Crystal	System	Functional	Shortest interfacial C–Ru bond, adsorbate C to surface Ru [Å]	d$_{max}$(C-C) within the adsorbate [Å]	max. C-H bond length (adsorbate) [Å]
CH$_3$C(C)CHC on the (0001) surface of ruthenium precovered with 11.8 oxygen atoms per nm²	surface cell area 1.02 nm²	rev-vdW-DF2	2.00	1.49	1.10